Calculated properties

crystal; space group; case; theory; density of states within about 0.4 eV of the Fermi level [states/eV per atom]
La2Cu3Ga; Fmmm; substitutional palladium impurity at the copper site (site 2 of 2), 5.56% Pd; r²SCAN+D3(BJ)-ATM; 0.755